Computed values

Formula & Space group & Case & Theory & Remark & Result \\
\hline
Na$_{2}$CdTiO$_{4}$ & I$\bar{4}$ & (100) surface plane, 5.1 Å thick film & HSE06 & - & ionization energy 5.9 eV \\
MnTe$_{2}$ & P$\bar{3}$m1 & gallium at the manganese position (Ga$_{\mathrm{Mn}}$), 1 out of 9 & LDA & - & electronic density of states near the Fermi level (within about 0.4 eV) 0.623 states/eV per atom; near-E$_{F}$ spin polarization 1.37 %; total spin moment per cell 23.46 μB; max. atomic spin moment m$_{s}$ 3.332 μB \\
PdCu$_{2}$Sn$_{2}$ & P$\bar{6}$m2 & zinc at the palladium position (Zn$_{\mathrm{Pd}}$), 1 out of 6 & r2SCAN & - & electronic density of states near the Fermi level (within about 0.4 eV) 0.321 states/eV per atom \\
AuIn$_{3}$ & Pmmn & (100) surface plane, 10.4 Å thick film & TM & - & electronic density of states near the Fermi level (within about 0.2 eV) 0.460 states/eV per atom \\
Sc2Co3Ge & P63/mmc & - & HSE06 & - & E$_{f}$ -0.2 eV per atom \\
Nb$_{4}$Mn$_{6}$SiGe & P$\bar{3}$m1 & - & PBEsol & - & magnetic moment per atom 0.4 μ_B/atom \\
K$_{2}$SrSnBr$_{6}$ & R3 & tellurium at the bromine position (Te$_{\mathrm{Br}}$) (site 2 of 2), 16.7% Te doping & HSE06 & - & calculated energy separation between the highest filled and lowest empty states 0.000 eV \\
layered LiRhO$_{2}$ & R$\bar{3}$m & (11$\bar{2}$0) surface plane, 9.1 Å thick film & N12-SX & - & calculated lowest direct bandgap 1.149 eV \\
Hg$_{2}$Zn$_{3}$Te$_{5}$ & Cm & (010) surface plane, 4.4 Å thick film & HSEsol & doubtful: the step to a band edge, which was taken from another method's bands, may not hold here & calculated band gap 2.5 eV \\
ZrTaC2 & P4/nmm & (100) surface, 9.6 Å film & r²SCAN+SOC & - & surface energy 3.3 J/m^2 \\
Sn$_{8}$Bi$_{2}$AsP$_{3}$ & Pm & - & MACE-MPA-0 (machine-learned potential) & doubtful: it relaxed to a cell whose proportions differ from the given one's by over 8% & E$_{f}$ 0.0 eV per atom \\
CaCo$_{2}$SiGe & I4mm & neutral nitrogen in an interstitial position (N$_{\mathrm{i}}$), 25-atom cell, chemical potentials of the pure elements & LDA & doubtful: it includes the strain energy of another functional's geometry & E$_{form}$ -0.8 eV \\